DFT-PBEsol gives CsRbSnCl6 (space group F-43m) a mean electron effective mass of 0.51 electron masses. r2SCAN+D3(BJ)-ATM gives InOCl (space group No. 70) (remark: doubtful: the gap is so narrow that the bands may be inverted) a mean electron effective mass of 0.13 electron masses. DFT-PBEsol gives Mg2GeSiN4 (space group No. 7) (+1.6% [100] uniaxial strain) a mean electron effective mass of 0.30 electron masses. DFT-PBEsol predicts that anti-Ruddlesden–Popper Ba4As2O (space group I4/mmm) (+2.4% biaxial strain in the (100) plane) has a mean electron effective mass of 0.21 electron masses. DFT-r2SCAN predicts that K2SnCl6 (space group Fm-3m) (+2.4% uniaxial strain along [110]) has a mean electron effective mass of 0.41 electron masses. SCAN predicts that PbTiO3 (space group Pm-3m) (on the lattice of PbZrO3) (remark: doubtful) has a mean electron effective mass of 0.83 electron masses. DFT-PBEsol gives PbAl2ZrO6 (space group P4/mmm) (on the lattice of BaAl2ZrO6) a mean electron effective mass of 0.68 electron masses. rVV10 gives SnPtS4 (space group No. 164) ((0001)-plane biaxial strain: +2.25%) (remark: doubtful: the gap is so narrow that the bands may be inverted) a mean electron effective mass of 0.38 electron masses.